crystal & space group & system & theory & result \\
\hline
Ba2Sr2SnS5 & Cm & - & SCAN & hole effective mass m$_h$* harmonically averaged over directions 0.434 m_e; median optical transition energy 5.025 eV \\
rhombohedral WNbTa$_2$C$_4$ & R3m & (11-20) facet, t$_{film}$ = 7.8 Å & GGA-PBEsol & density of electronic states g(E) within roughly 0.2 eV on either side of the Fermi level 0.464 states/eV per atom \\
Ta4VMoC4 & P-1 & neutral Ta vacancy (site 1 of 2), 30-atom cell & HSE & density of electronic states g(E) within roughly 0.4 eV on either side of the Fermi level 0.295 states/eV per atom \\
trigonal Ga$_3$RuSc$_3$Ge$_2$ & P31m & Lu$_{Sc}$, 1 of 9 replaced & GGA-PBEsol & density of electronic states g(E) within roughly 0.4 eV on either side of the Fermi level 0.325 states/eV per atom \\
tetragonal Pt$_5$Rh$_4$ & I4/mmm & (100) facet, t$_{film}$ = 8.2 Å & r2SCAN+D3(BJ)-ATM & density of electronic states g(E) within roughly 0.2 eV on either side of the Fermi level 1.774 states/eV per atom \\
PdZn5 & Amm2 & (010) surface, 5.6 Å film & GGA-PBEsol & work function φ 4.47 eV \\
tetragonal GaIn$_4$Ti$_5$ & P4/mmm & (110) facet, t$_{film}$ = 8.3 Å & GGA-PBEsol & γ$_{surf}$ 1.46 J m-2 \\
rhombohedral AuMn$_2$C & R-3m & Li$_{Au}$, doped with 25% lithium & r²SCAN & a-axis length 2.896 Å; unit-cell edge length c 19.92 Å; average distance from the dopant site to its 12 nearest neighbors 2.847 Å; change in average atomic volume -1.035 % \\